Computed values

compound & space group & system & theory & remark & formation energy E$_{f}$ [eV] \\
\hline
Ga$_{7}$P$_{6}$Sb & No. 160 & neutral Ga vacancy (site 6 of 7), vs. pure elements, 42 atoms/cell & LDA & doubtful: it includes the strain energy of another functional's geometry & 3.95 \\
Mg$_{2}$Ag$_{3}$Cd$_{3}$ & No. 187 & neutral Ag-on-Mg antisite defect (site 2 of 2), vs. pure elements, 24 atoms/cell & PET-MAD-S 1.6 (machine-learned potential) & - & 0.37 \\
TaNbW$_{2}$C$_{3}$ & No. 160 & neutral W vacancy (3-fold site), vs. pure elements, 28 atoms/cell & GGA-PBEsol & - & 2.42 \\
Ti$_{6}$Cr$_{2}$C$_{3}$N$_{5}$ & No. 1 & neutral Ti vacancy (site 1 of 6), vs. pure elements, 32 atoms/cell & vdW-DF2 & doubtful: it includes the strain energy of another functional's geometry & 4.38 \\
Ti2Cr2GaS8 & Imm2 & neutral Ti vacancy, 26-atom cell, from the pure elements & r2SCAN+rVV10 & doubtful: it includes the strain energy of another functional's geometry & 6.02 \\
Cd$_{4}$Zn$_{2}$S$_{3}$Te$_{3}$ & No. 1 & neutral S vacancy (next to 3 Cd and 1 Zn), vs. pure elements, 24 atoms/cell & PET-OMAD-S (machine-learned potential) & - & 2.88 \\
LaSnSe & No. 139 & neutral Se interstitial, vs. pure elements, 30 atoms/cell & GGA-PBEsol & doubtful & -0.49 \\
MgCdZn3O5 & Cm & neutral Mg interstitial, 30-atom cell, from the pure elements & optB88-vdW & doubtful: it includes the strain energy of another functional's geometry & 0.36 \\
CaY$_{2}$Al$_{9}$ & No. 166 & neutral Y-on-Ca antisite defect, vs. pure elements, 48 atoms/cell & WC & doubtful: it includes the strain energy of another functional's geometry & -0.30 \\
Ca2NiSn2 & C2/m & neutral Ni-on-Sn antisite (9-fold site), 30-atom cell, from the pure elements & MS0 & doubtful: it includes the strain energy of another functional's geometry & 1.85 \\
Ce$_{5}$Fe$_{2}$B$_{6}$ & No. 166 & neutral Ce vacancy (14-fold site), vs. pure elements, 52 atoms/cell & GGA-PBEsol & doubtful: this method may have relaxed the cell to another structure than the given one & 2.66 \\
Ba$_{2}$Sr$_{3}$Ca$_{4}$ & No. 12 & neutral Sr vacancy (next to 3 Ba, 7 Ca and 2 Sr), vs. pure elements, 36 atoms/cell & GGA-PBEsol & - & 1.04 \\
YGa$_{6}$AlN$_{8}$ & No. 111 & neutral Al-on-Ga antisite defect (site 1 of 3), vs. pure elements, 32 atoms/cell & r²SCAN & - & -1.92 \\
Ca3Al4Sn2 & P31m & neutral Ca-on-Sn antisite, 54-atom cell, from the pure elements & GGA-PBEsol & - & 2.44 \\
Pb$_{6}$SnSe$_{4}$Te$_{3}$ & No. 8 & neutral Se vacancy (site 2 of 4), vs. pure elements, 42 atoms/cell & LDA & - & 2.31 \\
TiIrSi & No. 157 & neutral Ti vacancy, vs. pure elements, 27 atoms/cell & rev-vdW-DF2 & doubtful: it includes the strain energy of another functional's geometry & 2.87 \\
Ag$_{6}$GaAl & No. 123 & neutral interstitial O, vs. pure elements, 32 atoms/cell & r²SCAN & doubtful & -1.60 \\
Ge$_{4}$Si$_{11}$C & No. 8 & neutral Ge vacancy (site 2 of 4), vs. pure elements, 32 atoms/cell & HSE & doubtful: it includes the strain energy of another functional's geometry & 3.27 \\
CuSbSe & No. 62 & neutral Sb-on-Se antisite defect, vs. pure elements, 24 atoms/cell & LDA & doubtful: it includes the strain energy of another functional's geometry & 0.74 \\
TiRhPdGa & No. 119 & neutral Ti-on-Ga antisite defect, vs. pure elements, 32 atoms/cell & r2SCAN+SOC & - & 0.89 \\
PtCu$_{6}$ & No. 148 & neutral Cu vacancy, in the copper-rich limit, using a cell of 28 atoms & GGA-PBEsol & - & 1.26 \\
SnGe3Te4 & R3m & neutral Ge vacancy, 32-atom cell, from the pure elements & r2SCAN+rVV10+SOC & doubtful: it includes the strain energy of another functional's geometry & 0.37 \\
MgSc$_{2}$Al$_{9}$ & No. 123 & neutral Sc-on-Mg antisite defect, vs. pure elements, 48 atoms/cell & HSE & doubtful: it includes the strain energy of another functional's geometry & -2.12 \\
Mg$_{3}$Si$_{2}$ & No. 127 & neutral Mg vacancy (4-fold site), in the silicon-rich limit, using a cell of 40 atoms & SCAN+rVV10 & doubtful: it includes the strain energy of another functional's geometry & 1.28 \\